Calculated properties

* baddeleyite (ZrO2), titanium atom occupying a zirconium lattice site neighboring a silicon atom occupying a zirconium lattice site (Ti_Zr–Si_Zr), charge +1, spin 1/2, about C1 symmetry, nucleus: Zr with 7 O at 2.02 to 2.46 Å, 2.12 Å from the atom with the most spin: r2SCAN on HSE06 geometries (remark: a lower, rearranged state exists; the isotropic part is numerically unsure by about 3 MHz; the isotropic part lacks core polarization; in a test radical the isotropic part was over 25% off the all-electron value) isotropic hyperfine parameter a for zirconium-91 10.9 MHz
* Hf1 O4 Zr1 [Pc], cobalt atom occupying a hafnium lattice site (Co_Hf), polar orthorhombic phase, Hf and Zr in alternate (001) planes, charge -1, spin 2, about C1 symmetry, nucleus: Zr with 7 O at 2.00 to 2.29 Å, 3.54 Å from the atom with the most spin: PBEsol on HSE06 geometries (remark: hardly checked against measurements for such a metal; the isotropic part is numerically unsure by about 3 MHz; the isotropic part lacks core polarization) isotropic hyperfine parameter a for zirconium-91 -2.37 MHz